epsilon-Ti$_{2}$N, averaged over orientations, single crystal with fully diffuse surfaces by PBEsol + a Boltzmann size-effect model (remark: not checked against measurements; its bulk resistivity comes from a calculation that missed its lab check) -> square-wire resistivity at 295 K (5 nm wide) 55.8 μΩ cm, square-wire resistivity at 295 K (10 nm wide) 39.7 μΩ cm, square-wire resistivity at 295 K (20 nm wide) 31.8 μΩ cm, square-wire resistivity at 295 K (50 nm wide) 27.3 μΩ cm
Mo3B2 (P4/mbm), (111) top surface, current in that plane and perpendicular to [10-1], single crystal with fully diffuse surfaces by r2SCAN + a Boltzmann size-effect model (remark: not checked against measurements; its bulk resistivity comes from a calculation that missed its lab check) -> square-wire resistivity at 295 K (5 nm wide) 36.0 μΩ cm, square-wire resistivity at 295 K (10 nm wide) 27.8 μΩ cm, square-wire resistivity at 295 K (20 nm wide) 23.8 μΩ cm
breithauptite (NiSb) (P63/mmc), (11-20) top surface, current in that plane and perpendicular to [0001], single crystal with fully diffuse surfaces by r2SCAN + a Boltzmann size-effect model (remark: not checked against measurements; its bulk resistivity comes from a calculation that missed its lab check) -> square-wire resistivity at 295 K (5 nm wide) 30.6 μΩ cm, square-wire resistivity at 295 K (10 nm wide) 19.1 μΩ cm, square-wire resistivity at 295 K (20 nm wide) 13.2 μΩ cm
rocksalt LuS, (001) top surface, current along [110], single crystal with fully diffuse surfaces by r2SCAN + a Boltzmann size-effect model (remark: not checked against measurements; its bulk resistivity comes from a calculation that missed its lab check; the phonons aren't converged) -> square-wire resistivity at 295 K (5 nm wide) 44.7 μΩ cm, square-wire resistivity at 295 K (10 nm wide) 34.8 μΩ cm, square-wire resistivity at 295 K (20 nm wide) 30.2 μΩ cm
B20 CoSi (P213), (001) top surface, current along [100], single crystal with fully diffuse surfaces by r2SCAN + a Boltzmann size-effect model (remark: not checked against measurements; its bulk resistivity comes from a calculation that missed its lab check; leaves out conduction by topological surface states) -> square-wire resistivity at 295 K (5 nm wide) 361 μΩ cm, square-wire resistivity at 295 K (10 nm wide) 234 μΩ cm, square-wire resistivity at 295 K (20 nm wide) 160 μΩ cm
CrB-type CaSi, (010) top surface, current in that plane and perpendicular to [001], single crystal with fully diffuse surfaces by r2SCAN + a Boltzmann size-effect model (remark: not checked against measurements; its bulk resistivity comes from a calculation that missed its lab check) -> square-wire resistivity at 295 K (5 nm wide) 91.2 μΩ cm, square-wire resistivity at 295 K (10 nm wide) 65.4 μΩ cm, square-wire resistivity at 295 K (20 nm wide) 52.1 μΩ cm
cubic MgCuSn (F$\bar{4}$3m), averaged over orientations, single crystal with fully diffuse surfaces by RPBE + a Boltzmann size-effect model (remark: not checked against measurements; its bulk resistivity comes from a calculation that missed its lab check) -> square-wire resistivity at 295 K (5 nm wide) 28.4 μΩ cm, square-wire resistivity at 295 K (10 nm wide) 17.6 μΩ cm, square-wire resistivity at 295 K (20 nm wide) 12.0 μΩ cm, square-wire resistivity at 295 K (50 nm wide) 8.69 μΩ cm
hexagonal LaCu$_{2}$ (P6/mmm), (10-10) top surface, current along [0001], single crystal with fully diffuse surfaces by r2SCAN + a Boltzmann size-effect model (remark: not checked against measurements; its bulk resistivity comes from a calculation that missed its lab check) -> square-wire resistivity at 295 K (5 nm wide) 48.5 μΩ cm, square-wire resistivity at 295 K (10 nm wide) 38.1 μΩ cm, square-wire resistivity at 295 K (20 nm wide) 32.5 μΩ cm
B19 MoIr (Pmma), (101) top surface, current in that plane and perpendicular to [010], single crystal with fully diffuse surfaces by r2SCAN + a Boltzmann size-effect model (remark: not checked against measurements; its bulk resistivity comes from a calculation that missed its lab check; the phonons aren't converged) -> square-wire resistivity at 295 K (5 nm wide) 26.2 μΩ cm, square-wire resistivity at 295 K (10 nm wide) 18.6 μΩ cm, square-wire resistivity at 295 K (20 nm wide) 14.8 μΩ cm
hcp Ru (P63/mmc), averaged over orientations, single crystal with fully diffuse surfaces by r2SCAN + a Boltzmann size-effect model (remark: not checked against measurements) -> square-wire resistivity at 295 K (5 nm wide) 16.2 μΩ cm, square-wire resistivity at 295 K (10 nm wide) 11.3 μΩ cm, square-wire resistivity at 295 K (20 nm wide) 8.82 μΩ cm, square-wire resistivity at 295 K (50 nm wide) 7.35 μΩ cm
tetragonal Mg$_{2}$Rh (I4/mmm), (100) top surface, current along [010], single crystal with fully diffuse surfaces by r2SCAN + a Boltzmann size-effect model (remark: not checked against measurements; its bulk resistivity comes from a calculation that missed its lab check) -> square-wire resistivity at 295 K (5 nm wide) 41.3 μΩ cm, square-wire resistivity at 295 K (10 nm wide) 24.1 μΩ cm, square-wire resistivity at 295 K (20 nm wide) 15.3 μΩ cm
rhombohedral LaNi$_{2}$Si (R$\bar{3}$m), averaged over orientations, single crystal with fully diffuse surfaces by PBEsol + a Boltzmann size-effect model (remark: not checked against measurements; its bulk resistivity comes from a calculation that missed its lab check) -> square-wire resistivity at 295 K (5 nm wide) 53.2 μΩ cm, square-wire resistivity at 295 K (10 nm wide) 38.5 μΩ cm, square-wire resistivity at 295 K (20 nm wide) 31.3 μΩ cm, square-wire resistivity at 295 K (50 nm wide) 27.1 μΩ cm
δ′-Al$_{3}$Li (Pm$\bar{3}$m), averaged over orientations, single crystal with fully diffuse surfaces by PBEsol + a Boltzmann size-effect model (remark: not checked against measurements; its bulk resistivity comes from a calculation that missed its lab check) -> square-wire resistivity at 295 K (5 nm wide) 20.2 μΩ cm, square-wire resistivity at 295 K (10 nm wide) 12.5 μΩ cm, square-wire resistivity at 295 K (20 nm wide) 8.48 μΩ cm, square-wire resistivity at 295 K (50 nm wide) 6.09 μΩ cm
tetragonal Sc$_{3}$MgRu$_{2}$ (P4/mmm), (001) top surface, current in that plane and perpendicular to [100], single crystal with fully diffuse surfaces by r2SCAN + a Boltzmann size-effect model (remark: not checked against measurements; its bulk resistivity comes from a calculation that missed its lab check) -> square-wire resistivity at 295 K (5 nm wide) 28.2 μΩ cm, square-wire resistivity at 295 K (10 nm wide) 20.5 μΩ cm, square-wire resistivity at 295 K (20 nm wide) 16.5 μΩ cm
A15 Mo$_{3}$Ge, averaged over orientations, single crystal with fully diffuse surfaces by r2SCAN + spin-orbit coupling + a Boltzmann size-effect model (remark: not checked against measurements; its bulk resistivity comes from a calculation that missed its lab check) -> square-wire resistivity at 295 K (5 nm wide) 33.7 μΩ cm, square-wire resistivity at 295 K (10 nm wide) 24.3 μΩ cm, square-wire resistivity at 295 K (20 nm wide) 19.6 μΩ cm, square-wire resistivity at 295 K (50 nm wide) 17.1 μΩ cm
LuCd2 (P6/mmm), (10-10) top surface, current along [0001], single crystal with fully diffuse surfaces by PBEsol + a Boltzmann size-effect model (remark: not checked against measurements; its bulk resistivity comes from a calculation that missed its lab check; the phonons aren't converged; the lattice has imaginary phonons at 295 K in one or more functionals) -> square-wire resistivity at 295 K (5 nm wide) 21.6 μΩ cm, square-wire resistivity at 295 K (10 nm wide) 17.2 μΩ cm, square-wire resistivity at 295 K (20 nm wide) 15.1 μΩ cm
orthorhombic TaPd$_{2}$ (Immm), averaged over orientations, single crystal with fully diffuse surfaces by r2SCAN + a Boltzmann size-effect model (remark: not checked against measurements; its bulk resistivity comes from a calculation that missed its lab check) -> square-wire resistivity at 295 K (5 nm wide) 45.4 μΩ cm, square-wire resistivity at 295 K (10 nm wide) 32.0 μΩ cm, square-wire resistivity at 295 K (20 nm wide) 25.1 μΩ cm, square-wire resistivity at 295 K (50 nm wide) 20.9 μΩ cm
trigonal Pd$_{2}$In$_{3}$ (P$\bar{3}$m1), (11-20) top surface, current in that plane and perpendicular to [0001], single crystal with fully diffuse surfaces by r2SCAN + a Boltzmann size-effect model (remark: not checked against measurements; its bulk resistivity comes from a calculation that missed its lab check) -> square-wire resistivity at 295 K (5 nm wide) 28.5 μΩ cm, square-wire resistivity at 295 K (10 nm wide) 18.2 μΩ cm, square-wire resistivity at 295 K (20 nm wide) 12.8 μΩ cm
beta-MoB (Cmcm), (100) top surface, current along [001], single crystal with fully diffuse surfaces by r2SCAN + a Boltzmann size-effect model (remark: not checked against measurements; its bulk resistivity comes from a calculation that missed its lab check) -> square-wire resistivity at 295 K (5 nm wide) 21.7 μΩ cm, square-wire resistivity at 295 K (10 nm wide) 15.9 μΩ cm, square-wire resistivity at 295 K (20 nm wide) 12.9 μΩ cm
Ti2SnC MAX phase (P63/mmc), (10-11) top surface, current along [-12-10], single crystal with fully diffuse surfaces by r2SCAN + a Boltzmann size-effect model (remark: not checked against measurements; its bulk resistivity comes from a calculation that missed its lab check) -> square-wire resistivity at 295 K (5 nm wide) 26.4 μΩ cm, square-wire resistivity at 295 K (10 nm wide) 18.6 μΩ cm, square-wire resistivity at 295 K (20 nm wide) 14.6 μΩ cm
MgAg2In (Fm-3m), averaged over orientations, single crystal with fully diffuse surfaces by PBEsol + a Boltzmann size-effect model (remark: not checked against measurements; its bulk resistivity comes from a calculation that missed its lab check; the lattice has imaginary phonons at 295 K in one or more functionals) -> square-wire resistivity at 295 K (5 nm wide) 29.6 μΩ cm, square-wire resistivity at 295 K (10 nm wide) 18.1 μΩ cm, square-wire resistivity at 295 K (20 nm wide) 12.2 μΩ cm, square-wire resistivity at 295 K (50 nm wide) 8.60 μΩ cm
hexagonal LiIr (P$\bar{6}$m2), (10-10) top surface, current along [-12-10], single crystal with fully diffuse surfaces by r2SCAN + a Boltzmann size-effect model (remark: not checked against measurements; its bulk resistivity comes from a calculation that missed its lab check) -> square-wire resistivity at 295 K (5 nm wide) 11.5 μΩ cm, square-wire resistivity at 295 K (10 nm wide) 9.19 μΩ cm, square-wire resistivity at 295 K (20 nm wide) 7.81 μΩ cm
eta2-CuAl, (011) top surface, current in that plane and perpendicular to [01-1], single crystal with fully diffuse surfaces by r2SCAN + a Boltzmann size-effect model (remark: not checked against measurements; its bulk resistivity comes from a calculation that missed its lab check) -> square-wire resistivity at 295 K (5 nm wide) 37.0 μΩ cm, square-wire resistivity at 295 K (10 nm wide) 21.7 μΩ cm, square-wire resistivity at 295 K (20 nm wide) 13.8 μΩ cm
H-phase Ti$_{2}$AlN, (10-11) top surface, current along [-12-10], single crystal with fully diffuse surfaces by r2SCAN + a Boltzmann size-effect model (remark: not checked against measurements; its bulk resistivity comes from a calculation that missed its lab check) -> square-wire resistivity at 295 K (5 nm wide) 36.6 μΩ cm, square-wire resistivity at 295 K (10 nm wide) 26.0 μΩ cm, square-wire resistivity at 295 K (20 nm wide) 20.7 μΩ cm
ZrAu3 (Pmmn), (110) top surface, current in that plane and perpendicular to [001], single crystal with fully diffuse surfaces, with the a axis shorter than b by r2SCAN + a Boltzmann size-effect model (remark: not checked against measurements; its bulk resistivity comes from a calculation that missed its lab check) -> square-wire resistivity at 295 K (5 nm wide) 42.0 μΩ cm, square-wire resistivity at 295 K (10 nm wide) 33.1 μΩ cm, square-wire resistivity at 295 K (20 nm wide) 28.8 μΩ cm
C15 Al$_{2}$Sc, averaged over orientations, single crystal with fully diffuse surfaces by RPBE + a Boltzmann size-effect model (remark: not checked against measurements; its bulk resistivity comes from a calculation that missed its lab check) -> square-wire resistivity at 295 K (5 nm wide) 47.2 μΩ cm, square-wire resistivity at 295 K (10 nm wide) 32.8 μΩ cm, square-wire resistivity at 295 K (20 nm wide) 25.6 μΩ cm, square-wire resistivity at 295 K (50 nm wide) 21.5 μΩ cm
CsCl-type PdIn, (001) top surface, current along [100], single crystal with fully diffuse surfaces by r2SCAN + a Boltzmann size-effect model (remark: not checked against measurements; its bulk resistivity comes from a calculation that missed its lab check) -> square-wire resistivity at 295 K (5 nm wide) 29.5 μΩ cm, square-wire resistivity at 295 K (10 nm wide) 20.2 μΩ cm, square-wire resistivity at 295 K (20 nm wide) 15.2 μΩ cm
CaCu2Si2 (I4/mmm), (110) top surface, current in that plane and perpendicular to [1-11], single crystal with fully diffuse surfaces by r2SCAN + a Boltzmann size-effect model (remark: not checked against measurements; its bulk resistivity comes from a calculation that missed its lab check) -> square-wire resistivity at 295 K (5 nm wide) 36.0 μΩ cm, square-wire resistivity at 295 K (10 nm wide) 22.2 μΩ cm, square-wire resistivity at 295 K (20 nm wide) 15.2 μΩ cm
A15 Mo3Sn (Pm-3n), (110) top surface, current in that plane and perpendicular to [001], single crystal with fully diffuse surfaces by r2SCAN + a Boltzmann size-effect model (remark: not checked against measurements; its bulk resistivity comes from a calculation that missed its lab check) -> square-wire resistivity at 295 K (5 nm wide) 36.1 μΩ cm, square-wire resistivity at 295 K (10 nm wide) 26.5 μΩ cm, square-wire resistivity at 295 K (20 nm wide) 21.8 μΩ cm
rock-salt YS (Fm-3m), averaged over orientations, single crystal with fully diffuse surfaces by RPBE + a Boltzmann size-effect model (remark: not checked against measurements; its bulk resistivity comes from a calculation that missed its lab check) -> square-wire resistivity at 295 K (5 nm wide) 49.6 μΩ cm, square-wire resistivity at 295 K (10 nm wide) 39.2 μΩ cm, square-wire resistivity at 295 K (20 nm wide) 34.4 μΩ cm, square-wire resistivity at 295 K (50 nm wide) 31.8 μΩ cm
B2 PdAl (Pm$\bar{3}$m), averaged over orientations, single crystal with fully diffuse surfaces by PBEsol + a Boltzmann size-effect model (remark: not checked against measurements; its bulk resistivity comes from a calculation that missed its lab check) -> square-wire resistivity at 295 K (5 nm wide) 24.7 μΩ cm, square-wire resistivity at 295 K (10 nm wide) 16.4 μΩ cm, square-wire resistivity at 295 K (20 nm wide) 12.1 μΩ cm, square-wire resistivity at 295 K (50 nm wide) 9.40 μΩ cm
tetragonal MgPd$_{5}$P (P4/mmm), averaged over orientations, single crystal with fully diffuse surfaces by RPBE + a Boltzmann size-effect model (remark: not checked against measurements; its bulk resistivity comes from a calculation that missed its lab check) -> square-wire resistivity at 295 K (5 nm wide) 53.7 μΩ cm, square-wire resistivity at 295 K (10 nm wide) 33.1 μΩ cm, square-wire resistivity at 295 K (20 nm wide) 22.6 μΩ cm, square-wire resistivity at 295 K (50 nm wide) 16.3 μΩ cm